DFT results

RuCoNi (I4mm), (110)-oriented surface, t_film = 10.8 Å by r²SCAN+rVV10 => density of electronic states g(E) within roughly 0.2 eV on either side of the Fermi level 0.950 states/eV per atom, spin polarisation of the electronic states near the Fermi level -17.48 %, maximum spin magnetic moment on a single atom 2.107 Bohr magnetons
SrPdZn (Pnma) by PBEsol => density of electronic states g(E) within roughly 0.4 eV on either side of the Fermi level 0.408 states/eV per atom, shear modulus (VRH average) 24.89 GPa, Young's modulus E in the Hill approximation 65.83 GPa, VRH Poisson's ratio 0.322, longitudinal wave velocity of the polycrystalline aggregate 3.772 km s⁻¹, polycrystalline transverse sound velocity 1.931 km s⁻¹
Cs2PdH4 (P4_2/mnm), (100)-oriented surface, t_film = 9.2 Å by WC => EA 0.91 eV
Ga5AlP2As4 (Cm) by r2SCAN => mean nearest-neighbour (NN) distance of phosphorus for a coordination number of 4 2.380 Å
r-boron nitride, neutral B self-interstitial, 50-atom supercell by r²SCAN+rVV10 => net spin magnetic moment per cell 1 Bohr magnetons, maximum spin magnetic moment on a single atom 0.159 Bohr magnetons
V4Mo4Cr (I4/mmm), (110)-oriented surface, t_film = 19.2 Å by HSE06 => theoretical band gap 0.00 eV
Cs2PbCl2At2 (I4/mmm), (100)-oriented surface, t_film = 14.1 Å by PBEsol => ionization potential 5.08 eV
CaMgLaAg (P4mm) by r2SCAN => density of electronic states g(E) within roughly 0.2 eV on either side of the Fermi level 0.782 states/eV per atom, ⟨vF⟩ 3.504 10⁵ m/s
β-MoGe2 (I4/mmm) by LDA => density of electronic states g(E) within roughly 0.2 eV on either side of the Fermi level 0.248 states/eV per atom, ⟨vF⟩ 3.867 10⁵ m/s
Sc4P3Te (P6_3/mmc) by PBEsol => c33 154.6 GPa, c44 80.42 GPa, VRH Poisson's ratio 0.231
Hf2Nb2CN3 (P2/m) by r²SCAN+SOC => density of electronic states g(E) within roughly 0.4 eV on either side of the Fermi level 0.362 states/eV per atom
BeCdHgS3 (P3m1), (11-20)-oriented surface, t_film = 3.9 Å by LDA => ionization potential 6.36 eV
Cs2TaSI5 (I4mm), P-for-S substitution, sublattice concentration 1/4 by PBEsol => substitution energy E_sub 2.76 eV
MnCr2GeS6 (R3) by r2SCAN => density of electronic states g(E) within roughly 0.4 eV on either side of the Fermi level 0.228 states/eV per atom, spin polarisation of the electronic states near the Fermi level 44.13 %, maximum spin magnetic moment on a single atom 4.339 Bohr magnetons
W4S3Se5 (Pm), Ta-for-W substitution (site 3 of 4), 12.5% Ta doping by r²SCAN+D3(BJ) => theoretical maximum gap around the Fermi energy 0.828 eV, theoretical energy gap between occupied and unoccupied states 0.000 eV
Al6As5Sb (Pmm2), neutral Al antisite on the Sb site, 72-atom supercell by LDA (remark: doubtful: the moment doesn't fit the electron count, so bands are partly filled on this k-mesh) => net spin magnetic moment per cell 0.904 Bohr magnetons, maximum spin magnetic moment on a single atom 0.066 Bohr magnetons
Ta2TiC3 (P-3m1), neutral Ti antisite on the Ta site (site 1 of 2), supercell size: 48 atoms, reference: pure elements by TM (remark: doubtful: it includes the strain energy of another functional's geometry) => energy of formation -0.90 eV
Fe2Ge, (110) surface slab, thickness ~11 Å, Co replacing the outermost Fe atoms by HSE06 => density of electronic states g(E) within roughly 0.2 eV on either side of the Fermi level 0.295 states/eV per atom, spin polarisation of the electronic states near the Fermi level -12.48 %, maximum spin magnetic moment on a single atom 2.980 Bohr magnetons
Li2InGaS4 (I-4), Ge-for-Ga substitution, sublattice concentration 1/4 by r²SCAN+rVV10 => theoretical maximum gap around the Fermi energy 2.078 eV, theoretical energy gap between occupied and unoccupied states 0.000 eV
GaSn7Si6Ge10 (P1), middle pair by AM05 (remark: doubtful: it includes the strain energy of another functional's geometry) => pair interaction energy (negative = attractive) 0.134 eV
Ti2NbP (Cmcm) by rev-vdW-DF2 => atomic volume 15.5 Å³ per atom
MgCdZn2Se4 (P3m1) by HISS => theoretical maximum gap around the Fermi energy 2.527 eV, theoretical energy gap between occupied and unoccupied states 2.527 eV
Sc8MgZn3Ga4 (Pm-3m) by PBEsol => density of electronic states g(E) within roughly 0.4 eV on either side of the Fermi level 0.655 states/eV per atom, alloy formation enthalpy from the Fm-3m parent compounds Sc2ZnGa and Sc2MgGa -0.011 meV atom⁻¹
VW8Mo4 (R-3m) by PET-OMAD-S (machine-learned potential) => ΔHf -0.03 eV per atom